DFT results

- amorphous InGaZnO4, O atom (bonded to 1 In, 1 Ga and 1 Zn; 3.10 Å from the defect) at an O vacancy (charge 0; the missing O was bonded to 1 In and 2 Ga; nearest metals Ga at 1.9 Å, In at 2.2 Å, Ga at 3.0 Å, In at 3.0 Å and Zn at 3.5 Å): LAK on r²SCAN geometries (remark: such values missed their lab check; a learned potential made the glass; includes a lasting rearrangement of the glass) NQCC C_Q for ¹⁷O 4.94 MHz